DFT results

According to optB88-vdW, a (110)-cut slab of CsH2N (~10 Å thick, indexed on the ordered crystal's axes) has an ionisation energy of 2.8 eV.
At the rev-vdW-DF2 level, the (100) surface plane of Ag2Ga2SSe3 (C2) (10.9 Å thick film) shows an ionisation energy of 6.0 eV.
According to r²SCAN+D3(BJ), the (010) surface plane of In2AlNP2 (Imm2) (7.9 Å thick film) has an ionisation energy of 4.6 eV.
At the DFT (r2SCAN) level, the (10-10) surface plane of Cd6Se5Te (P31m) (6.5 Å thick film) shows an ionisation energy of 6.0 eV.
According to HSE12, the (010) surface plane of SnSiGe2 (Imm2) (H-terminated 13.6 Å slab) has an ionisation energy of 4.5 eV.
According to DFT (LDA), the (010) surface plane of AgGaTe2 (P2_1/c) (12.2 Å thick film) has an ionisation energy of 5.4 eV.
At the MS2 level, the (11-20) surface plane of KO3Br (R3m) (11.9 Å thick film) shows an ionisation energy of 6.7 eV.
At the HISS level, a nanosheet of H3CdSI3 (P1) (1L) (remark: doubtful) shows an ionisation energy of 6.8 eV.